- Pt$_{2}$Ti$_{2}$S$_{4}$Te$_{3}$Se, 2D form, in the unit cell of Sn$_{2}$Pt$_{2}$S$_{4}$Te$_{3}$Se: PBE (remark: doubtful) workfunction 5.0 eV
- Nb3SnSe2S6, sheet, +1.5% biaxial strain in its plane: PBEsol workfunction 5.4 eV
- TiSe$_{2}$, 2D form: PBEsol workfunction 5.3 eV
- NbWTe4, 2D slab: PBE workfunction 4.9 eV
- MoReSe4, sheet, on the lattice of MoReS4: rSCAN workfunction 4.3 eV
- VOBr, 2D form: optB86b-vdW+U (remark: doubtful: the run may have ended in a false, metastable or unconverged electronic or spin state) workfunction 5.7 eV
- Fe2AsCl, sheet: HSE06 (remark: doubtful: this k-mesh is coarse for a metal) workfunction 5.2 eV
- MoTe2, sheet, -0.75% uniaxial strain in its plane, at right angles to a shortest lattice vector: PBEsol workfunction 4.6 eV
- SnWSe$_{4}$, 2D form: PBE workfunction 5.1 eV
- ReSSe, sheet, on the lattice of WSSe: PBEsol (remark: doubtful) workfunction 4.3 eV
- SnTiS$_{2}$Se$_{2}$, 2D form, isotropic in-plane strain of +0.5%: LDA workfunction 6.1 eV
- TaSe2, sheet: r2SCAN workfunction 4.7 eV
- SnHfSe$_{2}$Te$_{2}$, 2D form, isotropic in-plane strain of +3%: PBE (remark: doubtful) workfunction 5.7 eV
- SnTaS$_{2}$Se$_{2}$, 2D form: revPBE (remark: doubtful) workfunction 5.1 eV
- ReMoS$_{4}$, 2D form: PBEsol workfunction 4.5 eV
- SnTiS$_{4}$, 2D form, isotropic in-plane strain of +1.2%: WC workfunction 6.4 eV
- NbSe$_{2}$, 2D form, isotropic in-plane strain of +1.2%: PBEsol workfunction 5.6 eV
- WTiSe3Te, sheet, -1.5% biaxial strain in its plane: PBE (remark: doubtful) workfunction 5.4 eV
- Ge$_{2}$P$_{2}$Te, 2D form: r2SCAN+D3(BJ) workfunction 5.1 eV
- TaS$_{2}$, 2D form, isotropic in-plane strain of +2.4%: r2SCAN workfunction 6.1 eV
- W$_{4}$Te$_{3}$S$_{5}$, 2D form: PBE (remark: doubtful) workfunction 5.1 eV
- NiO, 2D form: PBE workfunction 4.9 eV
- GaNaSeTe, 2D form: r2SCAN (remark: doubtful) workfunction 4.8 eV
- VHfS$_{4}$, 2D form, in the unit cell of HfVSe$_{4}$: LDA workfunction 6.1 eV
- NiTe, 2D form, isotropic in-plane strain of +2.4%: PBE workfunction 4.4 eV
- CoC$_{2}$N$_{2}$S$_{2}$, 2D form, +6% in-plane uniaxial strain perpendicular to the shortest lattice vector: PBE workfunction 5.1 eV
- GaSbTe$_{3}$, 2D form: PBE workfunction 5.0 eV
- SnTiSe$_{4}$, 2D form: PBEsol workfunction 5.8 eV
- CuMnSSe, 2D form: LDA (remark: not the ground state; doubtful) workfunction 5.0 eV
- ZrVSe2Te2, sheet, +2.4% biaxial strain in its plane: PBEsol (remark: doubtful) workfunction 5.0 eV
- MoTaS$_{4}$, 2D form, -0.5% in-plane uniaxial strain perpendicular to the shortest lattice vector: PBE+SOC workfunction 5.9 eV
- NbTaTe$_{4}$, 2D form: RPBE workfunction 4.9 eV